Simulation summary

Within PBEsol, Cu3TaTi4 (space group P4/mmm) is found to have a min. optical phonon freq. at Γ (imag. as negative) of 58.06 cm⁻¹.
Within PBEsol, PbSrNa2Br6 (space group R3) is found to have a min. optical phonon freq. at Γ (imag. as negative) of 40.49 cm⁻¹, an average ε∞ of 3.511, an orientationally averaged refractive index in the long-wavelength limit of 1.874 and a birefringence Δn (ne − no) of -0.007.